Simulation summary

According to MACE-MPA-0 (machine-learned potential), Zr3CuZn2 (P4/mmm) (remark: without LO-TO splitting) has a highest optical phonon frequency at Γ of 171 cm⁻¹.

According to DFT-PBEsol, Al3CuNiCo (P3m1) has a bulk modulus B_0 of 165 GPa.

At the vdW-DF2 level, Y2In2S (R-3m) shows a formation energy of -0.95 eV atom⁻¹.

According to PBEsol+DMFT, NiPt3Fe2 (C2/m) has a maximum long-time d-shell magnetic moment in the paramagnetic phase of 2.776 μB and a largest instantaneous d-shell moment m_inst of 2.947 μB.

At the MS1 level, ZnPb3STeSe2 (Amm2) shows a theoretical electronic band gap of 0.59 eV.

At the r2SCAN-L level, PdBaGe3 (I4mm) (under 2 GPa) shows a theoretical electronic band gap of 0.00 eV.

At the rSCAN level, ordered MgS0.5Te0.5 (P3m1) shows a theoretical electronic band gap of 2.09 eV.

At the DFT (r2SCAN) level, CoFe2 (I4/mmm) (under 4 GPa) shows a total magnetic moment per atom of 2.46 μB/atom.

According to r2SCAN+rVV10, Sn2CaBr6 (R-3m) (at the lattice parameters of CaPb2Br6) has a minimum optical phonon frequency ω_min at the Γ point (imaginary modes negative) of 14.19 cm⁻¹.

At the DFT (r2SCAN) level, MnFr2I2Cl4 (I4/mmm) shows a unit-cell parameter a of 8.099 Å, a c of 9.555 Å, a calculated density of 4.751 g/cm³, a mean NN distance of 2.720 Å, a minimum first-shell distance around Mn of 2.280 Å and a maximum distance from Mn to its first-shell neighbors of 2.280 Å.

According to DFT (r2SCAN), CsAt (Pm-3m) has a mean clamped-ion dielectric constant of 3.392, a n_∞ (orientational average) of 1.842 and a n_e − n_o of 0.000.

According to HSE12s, TaIr (P4/mmm) (remark: without LO-TO splitting) has a highest optical phonon frequency at Γ of 180 cm⁻¹.

At the HISS level, AlRhTi (P63/mmc) shows a mean density of states in a window of roughly ±0.2 eV centred on E_F of 0.470 states/eV per atom.

According to PET-OMAD-S (machine-learned potential), MgCd4S4Se (R3m) (under biaxial strain of +1.6% in the (11-20) plane) has a ΔE vs. the undeformed cell of 3.401 meV per atom and a mean in-plane normal stress in the tension-positive convention of 1.358 GPa.

According to DFT-PBEsol, TiSi3C4 (P3m1) has a minimum optical phonon frequency ω_min at the Γ point (imaginary modes negative) of 106.3 cm⁻¹, a mean clamped-ion dielectric constant of 10.22, an orientation-averaged phonon thermal conductivity at 300 K of 125.2 W/m-K, a κ_L (⊥ c, 300 K) of 163.4 W/m-K, a κ_L along the c axis at 300 K of 48.88 W/m-K and a lattice thermal conductivity (κ_xx + κ_yy + κ_zz)/3 at 300 K with one isotope per element of 140.8 W/m-K.

According to DFT-PBEsol, RuLaBa2O6 (P-1) (under biaxial strain of +0.5% in the (100) plane) (remark: not the ground state) has a total magnetic moment per atom of 0.30 μB/atom.

According to MACE-MPA-0 (machine-learned potential), ZnY2 (I4/mcm) has an elastic constant C44 of 21.42 GPa and a polycrystalline Poisson's ratio ν (Hill average) of 0.343.

At the vdW-DF2 level, CaV2O6 (C2/m) shows a V/N of 15.0 Å^3/atom.

At the DFT (r2SCAN) level, Al3InAs2Sb2 (R3m) shows a V/N of 27.5 Å^3/atom.

According to HSE06+D3, PH2F3 (Cmcm) (under 1.5 GPa) has a unit-cell parameter a of 5.578 Å, a unit-cell parameter b of 7.618 Å, a c of 6.006 Å, a calculated density of 2.342 g/cm³, a mean NN distance of 1.495 Å and a minimum first-shell distance around H of 1.378 Å.

According to EAM (force field), Al6Pt (C2/m) (remark: without LO-TO splitting) has a highest optical phonon frequency at Γ of 314 cm⁻¹.

According to HSE06+D3(BJ), Pt2ZrS6 (C2/m) has a theoretical smallest direct gap of 1.781 eV.

According to DFT-PBEsol, CuSn (P6/mmm) has a ρ × λ parallel to the c axis of 12.02 10⁻¹⁶ Ω m² and an E − E(P63/mmc) of 102.0 meV per atom.

At the r2SCAN+SOC level, HfMo3CN3 (P4mm) shows a formation energy of -0.53 eV atom⁻¹.